crystal	symmetry	system	method	result
BeCdSeS	Pmm2	-	BLYP	volume 22.2 Å³ per atom
AgGaSeTe	P3m1	-2.4% [0001] uniaxial strain	PBE+D3(BJ)	density of states within about 0.2 eV of the Fermi level 0.351 states/eV per atom; mean Fermi velocity 6.221 10⁵ m/s